Computed values

compound & space group & system & functional & result \\
\hline
Y$_2$Co$_2$Zn & P4/mbm, No. 127 & - & PBEsol & DOS near E$_F$ (about ±0.4 eV) 0.942 states/eV per atom \\
Sr2In & P31m & neutral In interstitial, 27-atom cell & HSE06 & DOS near E$_F$ (about ±0.4 eV) 0.532 states/eV per atom \\
Al5P2Sb3 & I-4m2 & neutral Al vacancy (site 2 of 3), 50-atom cell & PBEsol & total spin magnetic moment of the cell 0.962 Bohr magnetons; largest on-site spin moment 0.069 Bohr magnetons \\
ScPt$_2$Zn$_3$ & P6/mmm, No. 191 & neutral vacancy on the Zn sublattice, 36-atom cell & HSE06 & DOS near E$_F$ (about ±0.4 eV) 0.363 states/eV per atom \\
Nb$_9$Pd$_{25}$Au$_2$ & Cm, No. 8 & close pair & PET-OMAD-S (machine-learned potential) & E(pair) − E(isolated defects) 0.036 eV \\
CuPd7Ag10 & Cm & middle pair & HSE06 & DOS near E$_F$ (about ±0.4 eV) 0.225 states/eV per atom \\
ordered TiPtS$_3$Te$_{0.5}$Se$_{0.5}$ & P1, No. 1 & - & MACE-MPA-0+D3(BJ) (machine-learned potential) & average volume per atom 19.7 A^3/atom \\
CaPdNiP$_2$ & I$\bar{4}$m2, No. 119 & - & MACE-MPA-0 (machine-learned potential) & lowest zone-centre optic mode frequency (negative when imaginary) 84.40 cm^-1 \\
ordered K$_{0.6}$Na$_{0.4}$I(010) surface & Immm, No. 71 & 3.4 Å film & r2SCAN & electron affinity χ 1.36 eV \\
tiemannite (mercury selenide) & - & B substitutional on Hg, 25% B & HSE06 & computed occupied-unoccupied gap 0.000 eV \\
Sr5Ca & P-62m & - & r2SCAN & DOS near E$_F$ (about ±0.4 eV) 1.486 states/eV per atom; polycrystalline shear modulus in the Voigt-Reuss-Hill approximation 6.80 GPa; aggregate Young's modulus Y (VRH) 17.31 GPa; elastic modulus C$_{11}$ 21.91 GPa; elastic modulus C$_{12}$ 10.87 GPa; elastic modulus C$_{13}$ 4.36 GPa \\
Hg & P63/mmc & Cd substituting for Hg (site 1 of 2), 25% Cd & r2SCAN & cell parameter along the c axis 10.81 angstrom \\